DFT results

compound & space group & system & theory & remark & result \\
\hline
outdiffusion of chlorine at the NbSi₂(101̄2) surface with Si termination & - & chlorine at 1.0 atoms/nm², resurfacing from the most favorable site at most 2.15 Å deep to the most favorable surface site & BEEF-vdW on rescaled rev-vdW-DF2 geometries & not checked against measurements; a host atom moved far off its site; metastable, as a structure with a displaced host atom lies over 1 eV lower; a lower route may have been missed; not the effective barrier, as the route passes a lower minimum that would trap the atom & energy of the saddle point relative to the starting site, without zero-point energy 0.11 eV \\
Ga3AlP4 & P-43m & Cu on Al's site, an ordered alloy & r²SCAN & this charge state isn't settled & Bader charge of the Cu atom in charge state 0 0.38 e \\
a-In–Ga–Zn–O with cation ratio In:Ga:Zn = 4:1:1 & - & O atom (bonded to 3 In and 1 Zn; 2.76 Å from the defect) at an O vacancy holding two H (charge +2; as one H on metal and a hydroxyl; the missing O was bonded to 3 In; nearest metals In at 2.1 Å, In at 2.1 Å, In at 2.2 Å, In at 3.0 Å and In at 3.5 Å) & r²SCAN & such values missed their lab check; a learned potential made the glass; the structure isn't a minimum in HSE06 & nuclear quadrupole coupling constant C_Q of ¹⁷O -0.90 MHz; quadrupole asymmetry parameter η 0.55 \\
β-Si3N4(10-10) with 4.5 NH2 and 4.5 NH per nm² & - & band of the rock of NH2 bonded to Si (6 modes per cell) at the reacting site before the step N-H* + HfCl4 → N-HfCl3* + HCl, 1.3 nm² cell & r2SCAN+rVV10 & such values missed their lab check in r2SCAN+rVV10 & harmonic vibrational frequency (intensity-weighted average) 943 cm-1; harmonic vibrational frequency upon H-to-D isotopic substitution 730 cm-1 \\
SiC (silicon carbide) & F4̄3m, No. 216 & B substituting for C at the Si core of the Lomer edge dislocation, Burgers vector 1/2⟨110⟩, line along ⟨110⟩, glide plane (001), core structure: 5/7 ring, one defect per 12.3 Å of line & HSE06 on r2SCAN geometries & the same calculation in r2SCAN missed its lab check in Si; the crystal between the cell's cores is strongly sheared & E_b to the dislocation (q = -1, E_b > 0 attractive) 1.67 eV; E_b to the dislocation (q = +1, E_b > 0 attractive) 2.32 eV; E_b to the dislocation (q = 0, E_b > 0 attractive) 2.02 eV \\
GaAl7N8 & Cm & interstitial Cl, an ordered alloy, in the growth that favours it most, with chemical potentials relative to the elements of -1.69 eV for Cl & r2SCAN with HSE06 band edges & a lower state may be missing; not converged with the cell's size; not checked against measurements & formation energy E_f of the defect with charge 0 for a Fermi level at the top of the valence band 9.19 eV; formation energy E_f of the defect with charge -2 for a Fermi level at the top of the valence band 17.95 eV; formation energy E_f of the defect with charge -3 for a Fermi level at the top of the valence band 23.42 eV \\
amorphous In-Ga-O with In:Ga = 1:2 & - & 14 O atoms (those within 4 Å of the defect) at an O vacancy holding one H (charge +1; as H on metal; the missing O was bonded to 2 In and 2 Ga; nearest metals Ga at 1.9 Å, In at 2.1 Å, In at 2.3 Å, Ga at 2.5 Å and Ga at 3.7 Å) & r²SCAN & not checked against measurements; a learned potential made the glass; the structure isn't a minimum in HSE06; without the cell's charged background, about 0.2 eV higher per unit of positive charge & mean O 1s ΔBE (initial state, same atoms, defective minus defect-free) 0.14 eV \\
InAlP2 (P-4m2) with O on 3.12% of the P sites (6.8×10²⁰ cm⁻³) & - & ordered alloy, periodic array of neutral dopants, at the undoped r2SCAN lattice, no spin-orbit coupling & LAK on r2SCAN geometries & not checked against measurements & calculated mean energy of the minority-spin in-gap impurity band above the valence band maximum 1.47 eV; calculated bottom of the in-gap minority-spin impurity band, measured from the valence band maximum 1.35 eV; calculated energy from the top of the valence band to the top of the minority-spin impurity band within the bandgap 1.51 eV; minority-spin (↓) in-gap IB filling 0.0 %; fraction of the minority-spin in-gap impurity band localized on O 11 %; in-gap IB weight on the NN atoms of O (minority spin, ↓) 44 % \\
gas-phase dissociative electron attachment e⁻ + Ti(NMe2)3(SMe) → Ti(NMe2)2(SMe) + NMe2⁻ & - & - & PBE0-D3(BJ)//ωB97X-D3(BJ) & not checked against measurements & thermodynamic threshold (T = 0 K) 2.88 eV \\
insertion reaction VOCl₃ + SiCl₂ → VO(SiCl₃)Cl₂ in the gas phase & - & - & ωB97X-D3(BJ) & - & entropy of activation at 298 K and 1 bar from the separated reactants, singlet pathway -158.7 J/(mol K); zero-point contribution to the transition-state enthalpy relative to the separated reactants, singlet path 1.7 kJ mol⁻¹ \\
amorphous In-Zn-O with In:Zn = 1:5 & - & O atom (neighbours Zn at 1.90 Å (which has 3 O), Zn at 1.98 Å (4 O), Zn at 2.02 Å (4 O), In at 2.44 Å (6 O); 2.45 Å from the defect) at an O vacancy (charge +2; the missing O was bonded to 4 Zn; nearest metals Zn at 2.0 Å, Zn at 2.1 Å, Zn at 2.3 Å, Zn at 2.5 Å and Zn at 3.3 Å), broadening = 1 eV, energy calibrated to expt. ZnO peak & LAK with a full core hole on r2SCAN geometries & such values missed their lab check; a learned potential made the glass; includes a lasting rearrangement of the glass & O K-edge onset energy (σ = 0.25 Mb) 531.21 eV; center of gravity of the O K-edge absorption from 528 to 548 eV 538.23 eV; photon energy of the 1st of 3 absorption maxima at the oxygen K edge 534.0 eV; energy of the 2nd of 3 maxima in the oxygen K-edge X-ray absorption spectrum 537.5 eV; oxygen K-edge NEXAFS peak position (3rd peak out of 3) 543.0 eV \\
interstitial Be in amorphous Ta₄N & - & initially placed in the largest voids and relaxed, averaged over sites & r²SCAN & a learned potential made the glass & Be magnetic moment at the saddle point of the easiest hop 0 μB; shortest interatomic distance to Be at the saddle point of the minimum-barrier jump 2.10 angstrom \\
Ba5Sn4O13 & I4/mmm & - & r2SCAN+rVV10 with PBEsol's Born charges and ε∞ & - & static ε_r (at 0 K) 18 \\
Pt₂Si (diplatinum silicide) & I4/mmm, No. 139 & unsupported (101) film with a thickness of 2.96 nm, made, 27 atomic planes, Pt termination top and bottom, bulk-truncated d_12(Pt–Si) = 0.82 Å, 300 K, I ∥ [010] & r²SCAN & not checked against measurements & Sharvin conductance per width G_Sh/W at a Fermi-level offset of -0.2 eV 16.1 G₀/nm; Sharvin conductance per width G_Sh/W at a Fermi-level offset of -0.1 eV 15.4 G₀/nm; Sharvin conductance per width G_Sh/W at a Fermi-level offset of +0.1 eV 15.5 G₀/nm; Sharvin conductance per width G_Sh/W at a Fermi-level offset of +0.2 eV 15.6 G₀/nm \\
GaN(101̄0) surface passivated with one fluorine atom on every top-layer gallium and one hydrogen atom on every top-layer nitrogen & - & etch step *Ga + *NH2 + HF(g) → *Ga-F + NH3(g) (HF turning NH2 into NH3; once the site has reacted with 1 HF), computational cell spanning 0.99 nm² in the surface plane & rev-vdW-DF2//r2SCAN+rVV10 & not checked against measurements; a higher saddle may lie on the way; the saddle covers only a later part of the step; the saddle covers only part of the step & E(TS) − E(adsorbed products) 1.16 eV \\
gas-phase dissociative electron attachment e⁻ + SbCl2(NEt2) → SbCl(NEt2) + Cl⁻ & - & - & ωB97M-V//ωB97X-D3(BJ) & not checked against measurements & thermodynamic threshold (T = 0 K) -0.11 eV \\